Compound; Space group; Functional; Result
triclinic C7H8N2O4S; P-1; r2SCAN+rVV10 shifted to the HSE06 gap; "refractive index at long wavelengths 1.80; electronic permittivity 3.23; refractive index at 589 nm 1.87; birefringence at long wavelengths 0.410; birefringence at 589 nm 0.474; Abbe number 13"
hexagonal Na3Ba3Sb2As; P-62m; r2SCAN+rVV10; "electron mass (in the ab plane) 0.50 m_e; electron mass (along c) 0.22 m_e"